formula & system & method & remark & result \\
\hline
Mo on Hf's site in amorphous Hf41Si11N48 & mean over sites & RPBE on r2SCAN geometries & not checked against measurements; a learned potential made the glass; some hops differ from the host atom's; sites were chosen for an easy hop of the host's atom & binding energy to a neighboring Hf vacancy (positive = attractive) -0.42 eV \\
substitutional Ir on the Hf site in amorphous Hf41Si11N48 & arithmetic mean over sites & PBEsol on r2SCAN geometries & not checked against measurements; a learned potential made the glass; some hops differ from the host atom's; some hops don't start from their lowest state; sites were chosen for an easy hop of the host's atom & binding energy to a neighboring Hf vacancy (positive = attractive) -1.31 eV; activation energy offset from hafnium self-diffusion by vacancy hopping (migration energy difference minus vacancy binding energy) 0.53 eV \\
substitutional Ru on the Hf site in amorphous Hf41Si11N48 & arithmetic mean over sites & r2SCAN & not checked against measurements; a learned potential made the glass; some hops differ from the host atom's; some hops don't start from their lowest state; sites were chosen for an easy hop of the host's atom & binding energy to a neighboring Hf vacancy (positive = attractive) -0.56 eV \\